DFT results

With r²SCAN, we obtain for Ga2Si2O7 (space group C2/c, #15) a smallest commensurate supercell area on Si(001) with at most 2% strain of 163 Å² and an epitaxial strain on Si(001) (best simple match) of 9.9 %.